Mo diffusion in bulk hcp Ru
functional: RPBE
remark: the same calculation in r2SCAN missed its lab check
migration energy of the substitutional molybdenum–ruthenium vacancy complex: 2.25 eV

amorphous SiO2 with a surface F coverage of 4.1 nm⁻², etch step (*O)2SiF2 + CF2(g) → (*O)SiF2-CF2-*O (CF2 inserting into the Si-O back bond; once the site has reacted with 1 HF), at a site with one Si that starts bonded to F at 1.56, F at 1.57, O at 1.60 and O at 1.60 Å, whose 1.60 Å bond breaks, 1.45 nm² cell
functional: HSE06-D3(BJ)//r2SCAN+rVV10
remark: not checked against measurements; an adsorbed atom ends beneath the surface; one patch of a glass that a learned potential made; one site of one small amorphous model; the surface is metastable, as it has a lower form
reaction energy at the most favourable site found (product relative to separated reactants): -1.03 eV

amorphous indium-zinc oxide (2:1 In:Zn), O atom (bonded to 4 In; 3.32 Å from the defect) at an O vacancy (charge 0; the missing O was bonded to 3 In; nearest metals In at 1.6 Å, In at 2.0 Å, In at 2.1 Å, Zn at 3.6 Å and Zn at 3.6 Å)
functional: DFT-r2SCAN
remark: such values missed their lab check; a learned potential made the glass
NQCC C_Q for ¹⁷O: 2.15 MHz
asymmetry parameter of the nuclear quadrupole interaction: 0.73

bare (110)-oriented molybdenum surface, surface Mo atom (bonded to H and 10 Mo, and to C and Ru of the adsorbate; 0.1 Å above the adsorbate-free surface's top heavy atom) beside intact adsorbed (benzene)(1,3-cyclohexadiene)ruthenium, coverage 0.89 per nm²
functional: r2SCAN+rVV10
remark: partly dissociated, with a bond stretched by over 18%
internuclear distance of the molybdenum-hydrogen bond: 2.09 Å
shortest Mo–Mo bond length: 2.70 Å
length of the longest molybdenum–molybdenum bond: 3.17 Å
r(Mo_surf–C_ads): 2.46 Å
r(Mo_surf–Ru_ads): 3.00 Å

hydroxylated monoclinic HfO2(001) surface (7.6 bridging OH/nm²), N atom (in C8H25N4Sn; bonded to 2 C and Sn, and to Hf of the surface) of reacted Sn(NMe2)4 (turned into C8H25N4Sn (with H from the slab, on Hf and O)), coverage 0.95 per nm²
functional: r2SCAN on r2SCAN+rVV10 geometries
remark: other products may be lower
N Bader charge (ground state): -1.25 e
QTAIM charge of N in the presence of the core hole, including the hole's charge: -1.20 e
screening electrons gained by the adsorbate with the core hole (Bader count, which overstates charge transfer): 0.21

thermal ALD of Cu on Cu(111) using Cu(hfac)(cod) followed by N2H4, doses: 10 Pa for 2 s then 100 Pa for 10 s, with 5 s purges, cod: 1,5-cyclooctadiene, hfac: hexafluoroacetylacetonate
functional: a mean-field microkinetic model on r2SCAN+rVV10//rev-vdW-DF2 (worse than guessing on published processes)
remark: this model missed its lab check; the precursor already loosens a ligand as it lands; the model has no sink for the precursor's carbon, so any that stays limits growth; no growth of Cu, with solid C favoured; that may be false, as this functional puts deposition too far uphill; a gap in growth may be false, as a full layer can jam in the model
net per-cycle Cu growth at 300 °C: 0.00 atoms/nm²

the reaction CH3CCHC(CH2)O* → CH2CCHC(CH2)O* + H* on Al-terminated NiAl(100)
functional: harmonic transition-state theory on RPBE//rev-vdW-DF2
200 °C forward rate constant, log10(k/s⁻¹): 7.0
300 °C forward rate constant, log10(k/s⁻¹): 8.1
400 °C forward rate constant, log10(k/s⁻¹): 8.8
log10 k_b (s⁻¹ per site, unit coverages) at 300 °C: 3.9

the reaction Rh(acac)(cod)* → Rh(acac)* + cod* on Rh(211) precovered with 5.6 Al per nm², 1.78 nm² cell, acac: acetylacetonate, cod: 1,5-cyclooctadiene
functional: optB88-vdW//rev-vdW-DF2
remark: the same calculation in rev-vdW-DF2 missed its lab check on clean surfaces' barriers
transition-state energy relative to the gas-phase reactant: -2.52 eV

(111) surface of aluminum, initially bare, with 14.5 oxygen atoms added per square nanometer, recoil ejection of Al from the surface, kick along the outward normal to the Al atom, which has 9 Al-Al and 3 Al-O bonds to the surface and lies 0.72 Å below the highest atom, 0.83 nm² cell at 0 K, one trajectory after a recoil of 10.19 eV
functional: r2SCAN molecular dynamics
potential energy change ΔV at 53.35 fs along the trajectory: 6.23 eV
potential energy change ΔV at 64.4 fs along the trajectory: 6.42 eV
potential energy change ΔV at 81 fs along the trajectory: 7.08 eV
potential energy change ΔV at 102 fs along the trajectory: 7.11 eV

interstitial H near the interface of SiO2 on Si0.5Ge0.5(001) strained to Si, 8.6 Å into the Si0.5Ge0.5 from interface 1, bonded to 1 Ge + 1 Si at charge +1, bonded to 1 Si at charge -1
functional: TASK
remark: one site in one model; includes a wider rearrangement of the stack; the same calculation in HSE06 missed its lab check
effective correlation energy U (negative for negative-U behavior), charge state 0: -0.44 eV

gallium nitride GaN, substitutional manganese impurity at the gallium site complexed with a substitutional arsenic impurity at the nitrogen site (Mn_Ga–As_N), charge +1, spin 3/2, about Cs symmetry, nucleus: Ga with 4 N at 1.91 to 1.97 Å, 2.84 Å from the atom with the most spin, mean of 2 alike
functional: DD-PBE0 on HSE06 geometries
e²qQ/h for ⁶⁹Ga: -15.4 MHz
N↑ − N↓ in the atom's Voronoi cell: 0.005 electrons

aluminum nitride AlN, substitutional vanadium impurity at the aluminum site, charge 0, spin 1, about C3v symmetry
functional: r2SCAN on HSE06 geometries
N↑ − N↓ summed over all Al atoms: 0.07 electrons
N↑ − N↓ summed over all N atoms: 0.10 electrons
N↑ − N↓ summed over all V atoms: 1.82 electrons

product complex of the gas-phase protolysis Al(CH3CH(CH3)O)(CH3)2 + CH3OH → Al(CH3O)(CH3)2 + CH3CH(CH3)OH, singlet
functional: ωB97X-D3(BJ)
d(Al–O) for the bond broken by the reaction: 1.98 Å
bond order (Mayer) of the Al–O bond broken on going from reactants to products: 0.47
d(H–O) for the bond broken by the reaction: 2.16 Å
bond order (Mayer) of the H–O bond broken on going from reactants to products: 0.03
r_Al–O (bond formed during the reaction): 1.75 Å
Mayer bond order of the new Al–O bond made by the reaction: 0.96

amorphous Ga-Zn oxide (Ga:Zn = 5:1), Ga atom (bonded to 4 O at 1.80 to 1.89 Å) (the 3rd highest in coupling of 3 such), defect-free, quenched sample 7
functional: r2SCAN with semicore states
remark: such values missed their lab check; a learned potential made the glass
⁷¹Ga quadrupolar coupling constant C_Q: -17.5 MHz

bare β-Mo2N(001), ordered monolayer of the phosphonic acid C8H19O3P (R-PO(OH)2 → RPO3H* + ½ H2, R = octyl), 3.69 molecules per nm², 2 per cell
functional: r2SCAN+rVV10 on rev-vdW-DF2 geometries
remark: this kind of calculation missed its lab check; r2SCAN+rVV10's magnetism here may be an artefact; such changes were mostly too negative; protons moved, so the layer isn't quite the equation's product
work function change upon coating: -1.01 eV

underdense amorphous InGaZnO4 of density 5.24 g/cm³, O atom (bonded to 1 In, 1 Ga and 2 Zn; 2.61 Å from the defect) at an O vacancy with one H 2.1 Å away (charge -1; as H on metal; the missing O was bonded to 2 Ga and 1 Zn; the metals nearest to the vacant site are Ga at 1.4 Å, Ga at 1.4 Å, Zn at 1.9 Å, Ga at 3.8 Å and In at 3.8 Å)
functional: DFT-r2SCAN
remark: such values missed their lab check; a learned potential made the glass; metals trap two of the electrons, and in HSE06 such forms are almost never as stable as charge +1
NQCC C_Q for ¹⁷O: 2.44 MHz
asymmetry parameter of the nuclear quadrupole interaction: 0.29

alpha-Al2O3 in R-3c, no. 167, substitutional lanthanum impurity at the aluminum site complexed with a substitutional gallium impurity at the aluminum site (La_Al–Ga_Al), charge +1, spin 1/2, about C1 symmetry, nucleus: La with 10 O at 2.14 to 3.04 Å, part of the defect, 4.16 Å from the atom with the most spin
functional: r2SCAN on HSE06 geometries
N↑ − N↓ in the atom's Voronoi cell: 0.029 electrons

conversion of the ring species cyclo[C(CH2CH3)CH2CH2CH2CH2]* to cyclo[C(CH2CH3)CH2CH2CH2CH]* with release of H* onto Ir(100)
functional: optB88-vdW//rev-vdW-DF2
remark: the same calculation in rev-vdW-DF2 missed its lab check
intrinsic activation energy of the surface step, from the adsorbed reactant: 0.26 eV

single-layer h-BN, reaction H2O → OH* + H* (dissociative adsorption), 1.35 nm² cell
functional: r2SCAN+rVV10
change in the outward cell dipole on forming the adsorbed products, relative to the surface before the step: -0.04 e Å

hydroxylated monoclinic ZrO2(-111), with 4.5 bridging OH per nm², Cl atom (bonded to Cl, and to O and Zr of the surface) of intact adsorbed Cl2, coverage 0.75 per nm²
functional: r2SCAN ΔSCF on r2SCAN+rVV10 geometries
remark: its lab check passed, but had no case like this; at best metastable, as a reacted form is lower; a bond of the surface opens; less sure, as electrons probably drifted into a level that the hole pulls down
BE(Cl 2p3/2) relative to E_vac of the surface prior to adsorption (single-line experimental calibration): 205.09 eV

amorphous mixed oxide of indium, gallium and zinc in the atomic proportions 3:2:1, O atom (bonded to 3 In; 3.49 Å from the defect) at interstitial H (charge -1; as a hydroxyl; nearest metals Ga at 2.4 Å, Ga at 2.5 Å, In at 2.6 Å, In at 2.9 Å and Ga at 3.3 Å)
functional: DFT-r2SCAN
remark: not checked against measurements; a learned potential made the glass; metals trap two of the electrons, and in HSE06 such forms are almost never as stable as charge +1; without the cell's charged background, about 0.2 eV higher per unit of positive charge; with the core hole its sign may differ
ΔE_B(O 1s, initial state) with respect to the pristine-film O average: -0.19 eV
initial-state ΔBE(O 1s) vs. the same atom without the defect: 0.03 eV

polar orthorhombic (Pca21) Hf0.5Zr0.5O2 with Sr on 3.12% of the cation sites and compensating vacancies on 1.56% of the O sites, (001) film at +3% biaxial strain, one quasi-random Zr16Hf15SrO63 cell, uniform polarization reversal with the polar and spacer layers swapping roles
functional: HSE06 on r2SCAN+rVV10 geometries
remark: not checked against measurements; the path passes a structure below both polar states; may be too low, as this method's own top may lie elsewhere
switching barrier E_b: 1.7 meV per formula unit

a single In adatom on Ge(100)-(2×1), with one H on each dimer atom
functional: transition-state theory on HSE06//r2SCAN+rVV10 with r2SCAN+rVV10's prefactor
remark: the same calculation in r2SCAN+rVV10 missed its lab check on barriers; may depend on the cell and k-mesh
jump rate per path in the next-easiest direction after the easiest at 25 °C: 1.9e+08 s⁻¹
jump rate per path in the next-easiest direction after the easiest at 100 °C: 1e+09 s⁻¹
jump rate per path in the next-easiest direction after the easiest at 250 °C: 6.8e+09 s⁻¹
jump rate per path in the next-easiest direction after the easiest at 400 °C: 2e+10 s⁻¹

single O vacancy near where Al2O3 meets the In-terminated (001) face of InP, 5.8 Å into the amorphous Al2O3 from interface 1, the upper cation-terminated (001) face of InP against Al2O3, at a site bonded to 3 Al
functional: DFT-HSE06
remark: one site in one model
net spin magnetic moment in charge state +1: 1 μB
shortest Al···Al separation across the vacancy, charge state +1: 3.28 Å
maximum Hirshfeld spin moment on a single atom (Al), charge state +1: 0.27 μB